At the r2SCAN+U level, CaNi4O8 (space group R-3m, rhombohedral) shows a V/N of 11.9 Å³ per atom.
According to r2SCAN meta-GGA, Pb3Zr2TiO9 (space group P3m1) has a magnetic moment of 0.00 μ_B/atom.
According to r2SCAN meta-GGA, the Lu5Pt3 (11-22) surface (space group P63/mcm, hexagonal) has a workfunction of 3.38 eV.
According to HSE06 hybrid DFT, BaAl4Se7 (space group Pc, monoclinic) has a calculated electronic band gap of 3.34 eV.
At the r2SCAN meta-GGA level, Zr3GaO (space group Cmcm, orthorhombic) shows a modulus of rigidity (G) of 77 GPa and a Young's modulus (Y) of 199 GPa.
At the r2SCAN meta-GGA level, Ta3In (space group P4/mmm) shows a mass per unit volume of 14.58 g/cm^3, a formation energy ΔEcp relative to the most competing phases of 5 meV per atom and a D(EF) of 0.49 per eV per atom.
According to HSE06 hybrid DFT, yttrium hafnate pyrochlore has a magnetic moment of 0.00 μ_B/atom.
At the r2SCAN meta-GGA level, the (211) surface of antiperovskite Fe3RhN (space group Pm-3m) shows a surface formation energy of 2.09 J m⁻².